First-principles data

With PBEsol ΔSCF on r2SCAN+rVV10 geometries, we obtain for a surface Ru atom (bonded to O and 9 Ru, and to 2 C of the adsorbate; 0.9 Å below the adsorbate-free surface's top heavy atom) beside the adsorbed product of the step Ru(dmbd)(CO)3 → Ru(dmbd)(CO)2* + CO* (dmbd = 2,3-dimethylbutadiene) on Ru(0001) surface with a 1/4 ML p(2×2) oxygen adlayer in hcp hollow sites (adsorbate coverage of 0.99 per nm²) (remark: its lab check passed, but had no case like this; the product may have lower forms) a binding energy of the Ru 3d5/2 photoemission line (zero at the Fermi level, calibrated using one measured line) of 280.25 eV and a Ru 3d5/2 core-level shift with respect to the substrate line of 0.26 eV. Calculations on a surface Ru atom (bonded to H, 6 Al and 4 Ru, and to C and Ru of the adsorbate; 0.1 Å above the adsorbate-free surface's top heavy atom) beside intact adsorbed Ru(EtCp)2 on pristine RuAl (110) facet (adsorbate coverage of 1.00 per nm²) with RPBE ΔSCF on r2SCAN+rVV10 geometries (remark: its lab check passed, but had no case like this; partly dissociated, with a bond stretched by over 18%; its calibration, in a metal, may not carry over; at best metastable, as a reacted form is lower) yield a binding energy of the Ru 3d5/2 photoemission line (zero at the Fermi level, calibrated using one measured line) of 278.99 eV.